SrPdTeO6 (No. 149), palladium-site vacancy
functional: the study of a defect (r²SCAN, against HSE06's band edges)
E_f(defect) at E_F = (E_V + E_C)/2 for the most favorable chemical potentials: 6.10 eV

MgF2 (Pbcn), interstitial C
functional: the study of a defect (r²SCAN, against HSE06's band edges)
E_f(defect) at E_F = (E_V + E_C)/2 for the most favorable chemical potentials: 8.48 eV
midgap interstitial formation energy E_form relative to the elemental phase: 8.48 eV

Gd2S3-type Y2O3, silicon in an interstitial position
functional: the study of a defect (r²SCAN, against HSE06's band edges)
E_f(defect) at E_F = (E_V + E_C)/2 for the most favorable chemical potentials: -1.71 eV
midgap interstitial formation energy E_form relative to the elemental phase: -1.93 eV

SrY2O4 (No. 62), calcium dopant on an yttrium site
functional: the study of a defect (r²SCAN, against HSE06's band edges, with one trapped carrier's self-interaction removed)
E_f(defect) at E_F = (E_V + E_C)/2 for the most favorable chemical potentials: -0.39 eV

chalcopyrite-type ZnGeP2, indium dopant on a zinc site
functional: the study of a defect (r²SCAN, against HSE06's band edges)
E_f(defect) at E_F = (E_V + E_C)/2 for the most favorable chemical potentials: 0.41 eV

Mg2TeSe (R3m), interstitial Li
functional: the study of a defect (r²SCAN+rVV10, against HSE06's band edges)
E_f(defect) at E_F = (E_V + E_C)/2 for the most favorable chemical potentials: -0.30 eV
midgap interstitial formation energy E_form relative to the elemental phase: -1.04 eV

Zr2TiO6 (No. 136), tin dopant on a zirconium site
functional: the study of a defect (r²SCAN, against HSE06's band edges, with one trapped carrier's self-interaction removed)
E_f(defect) at E_F = (E_V + E_C)/2 for the most favorable chemical potentials: 0.01 eV

brownmillerite Sr2In2O5, nitrogen dopant on an oxygen site
functional: the study of a defect (r²SCAN+rVV10, against HSE06's band edges)
E_f(defect) at E_F = (E_V + E_C)/2 for the most favorable chemical potentials: 2.51 eV

Sr3W2O9 (No. 15), chlorine in an interstitial position
functional: the study of a defect (r²SCAN, against HSE06's band edges)
E_f(defect) at E_F = (E_V + E_C)/2 for the most favorable chemical potentials: 4.01 eV
midgap interstitial formation energy E_form relative to the elemental phase: 2.32 eV

Mg3CdS4 (No. 215), arsenic dopant on a sulfur site
functional: the study of a defect (r²SCAN, against HSE06's band edges)
E_f(defect) at E_F = (E_V + E_C)/2 for the most favorable chemical potentials: 2.07 eV

ZnHfN2 (No. 156), copper in an interstitial position
functional: the study of a defect (r²SCAN, against HSE06's band edges, with one trapped carrier's self-interaction removed)
E_f(defect) at E_F = (E_V + E_C)/2 for the most favorable chemical potentials: 1.91 eV
midgap interstitial formation energy E_form relative to the elemental phase: 1.53 eV

BeCdGe2As4 (I-4), interstitial Cd
functional: the study of a defect (r²SCAN, against HSE06's band edges)
E_f(defect) at E_F = (E_V + E_C)/2 for the most favorable chemical potentials: 2.94 eV
midgap interstitial formation energy E_form relative to the elemental phase: 2.79 eV